Calculated properties

Au (001) on top of NbSi$_{2}$ (11−21) (C40 type) by r²SCAN+rVV10 => Young's contact angle 0 deg